DFT results

- a-SiO$_{2}$ with a surface Si-CH$_{3}$ concentration of 4.1 × 10¹⁴ cm⁻², etch step (*O)2Si(CH3)2 + HF(g) + H2O(g) → (*O)SiF(CH3)2 + *OH + H2O(g) (HF breaking the Si-O back bond, with H2O as the proton's relay), Si site with initial bond lengths Si-O 1.64, 1.65 Å and Si-C 1.84, 1.85 Å, breaking the 1.65 Å bond, 1.45 nm² cell: r2SCAN+rVV10 (remark: may include the release of crowding strain; one patch of a glass that a learned potential made; one site of one small amorphous model) length of the new Si-F bond in the product 1.62 Å, length of the new O-H bond in the product 0.97 Å
- (2×1) Si(100) with F on every dimer atom, one each, etch step (*Si)2(*SiF)SiF + F(g) → (*Si)(*SiF)SiF2 + *Si• (F• breaking the Si-Si back bond), A = 1.18 nm² per surface cell: r2SCAN+rVV10 length of the new Si-F bond in the product 1.59 Å
- Si$_{3}$N$_{4}$(0001) (β phase) covered by NH$_{2}$ at 6.0 per nm² and NH at 6.0 per nm², etch step (*N)2(*NH)Si(NH2) + HF(g) → (*N)2SiF(NH2)···*NH2 (HF adding across the Si-N back bond (to *NH), with a neighbouring group of the surface as the proton's relay), A = 1.50 nm² per surface cell: r2SCAN+rVV10 length of the new Si-F bond in the product 1.76 Å, length of the new N-H bond in the product (shorter of two) 1.01 Å, length of the new N-H bond in the product (longer of two) 1.04 Å
- amorphous Si2N2O with 1.7 NH2, 3.4 OH and 3.4 NH per nm², etch step (*NH)2(*O)Si(OH) + HF(g) + NH3(g) → (*NH)2(*O)SiF + H2O(g) + NH3(g) (HF replacing OH, with NH3 as the proton's relay), at the Si that starts bonded to O at 1.62, O at 1.66, N at 1.70 and N at 1.73 Å, whose 1.62 Å bond breaks, 1.18 nm² cell: r2SCAN+rVV10 (remark: its edge-sharing tetrahedra may be unusually reactive; one patch of a glass that a learned potential made; one site of one small amorphous model; the surface is metastable, as it has a lower form) length of the new Si-F bond in the product 1.59 Å